DFT results

Calculations on the band of the antisymmetric deformation of CH3 bonded to Si (4 modes per cell) at the reacting site after the step O-H* + O-SiMe2(NMe2)* → (O)2SiMe2* + HNMe2 (earlier: SiMe2(NMe2)2 binds at O-H and loses NMe2 as HNMe2) on a-SiO2 surface at a coverage of 4.1 OH/nm² (1.5 nm² cell) with rev-vdW-DF2 (remark: not checked against measurements; one small patch, and a learned potential made the glass; the product may have lower forms) yield a per-cell infrared absorption intensity for light polarized normal to the surface of 4.2 km/mol. With r2SCAN+rVV10, we obtain for the band of the symmetric C-H stretch of CH2 bonded to C and Zn (one mode per cell) at the reacting site after the step O-H* + ZnEt2 → O-ZnEt* + C2H6 on hydroxylated (-111) surface of monoclinic HfO2 with 2.3 terminal OH/nm² and 2.3 bridging OH/nm² (1.3 nm² cell) (remark: not checked against measurements; the product may have lower forms) a per-cell infrared absorption intensity for light polarized normal to the surface of 11 km/mol. With DFT-PBEsol, we obtain for the band of the Si-H stretch of SiH bonded to three Si (2 modes per cell) at the reacting site before the step N-H* + MoO2Cl2 → N-MoO2Cl* + HCl on NH2/H-terminated Si(100)-(2×1) (one of each per dimer, all NH2 on the same side of the dimer row) (1.2 nm² cell) (remark: not checked against measurements) a per-cell infrared absorption intensity for light polarized normal to the surface of 35 km/mol. With DFT-PBEsol, we obtain for the band of the bend of GeH bonded to three Ge (2 modes per cell) at the reacting site after the step Si2H6(g) → Si2H5* + H* (at neighbouring atoms of two dimers in one row (bare Ge and bare Ge)) on clean Ge(001)-2×1 (2.6 nm² cell) (remark: not checked against measurements; the product may have lower forms) a per-cell infrared absorption intensity for light polarized normal to the surface of 0.2 km/mol. Calculations on the band of the scissor of NH2 bonded to Si (3 modes per cell) at the reacting site before the step N-H* + Hf(OMe)4 → N-Hf(OMe)3* + MeOH on β-Si3N4(0001) with NH2 and NH coverages of 6.0 and 6.0 nm⁻² (1.5 nm² cell) with r2SCAN+rVV10 (remark: not checked against measurements) yield a per-cell infrared absorption intensity for light polarized normal to the surface of 94 km/mol. With DFT-PBEsol, we obtain for the band of the rock of CH3 bonded to Si (mixed with the rock of CH3 bonded to Al and Si; the 2nd highest in wavenumber of 3 such; 2 modes per cell) at the reacting site after the step SiMe3(NMe2) → SiMe3* + NMe2* on bare AlN(10-10) (0.9 nm² cell) (remark: not checked against measurements; the product may have lower forms; rough, from few k-points) an in-plane IR intensity per cell (x + y) of 590 km/mol. With r2SCAN+rVV10, we obtain for the band of the symmetric Si-H stretch of SiH3 bonded to Si (one mode per cell) at the reacting site after the step SiH4(g) → SiH3* + H* (at the two atoms of one dimer (bare Si and bare Si)) on clean Si0.25Ge0.75(001)-2×1 (2.5 nm² cell) (remark: not checked against measurements; this method's intensities are noisy on Si and Ge, and weak ones by twofold or more; the product may have lower forms) a per-cell infrared absorption intensity for light polarized normal to the surface of 6.6 km/mol. Calculations on the band of the O-H stretch of OH bonded to two Zn (the higher in wavenumber of 2 such; one mode per cell) on a-InGaZnO4 surface at a coverage of 6.9 OH/nm² (1.2 nm² cell) with DFT-PBEsol (remark: not checked against measurements; one small patch, and a learned potential made the glass; rough, from few k-points) yield an in-plane IR intensity per cell (x + y) of 1.2 km/mol.